DFT results

* La<sub>2</sub>ThB<sub>6</sub>C<sub>3</sub> (0001) surface [R-3m, no. 166]: the study of adsorption in HSE06+D4 (starting from r²SCAN's structures) adsorption energy ΔE_O calculated with HSE06+D4 -2.649 eV
* HfN [P6<sub>3</sub>/mmc, no. 194]: r2SCAN meta-GGA density ρ 13.77 g/cm3, signed distance to the hull of all other phases (positive above) -65 meV atom⁻¹, E<sub>coh</sub> 7.56 eV per atom, electronic density of states at the Fermi level N(E<sub>F</sub>) 0.10 per eV per atom; vs lab value: HfN (Fm-3m): cohesive energy = 371 kcal/mol; HfN (fcc, Fm-3m): density = 13.84 g/cm³ (theoretical density)